Computed values

* non-crystalline Al2O3 layer over a non-crystalline InGaZnO4 underlayer, Zn atom (bonded to 4 O at 1.92 to 2.08 Å; 3.3 Å from the defect's centre; 1.7 Å into the amorphous InGaZnO4 from the interface) at an O vacancy with added 2 H (charge +4; 1.9 Å into the amorphous InGaZnO4 from the interface) in a stack: HSE06 (remark: one small model of the interface; includes a wider rearrangement of the stack; atoms move off their sites; the passivant doesn't stay bonded at the defect) IAO-derived net atomic charge q(Zn) in the ground state 1.53 e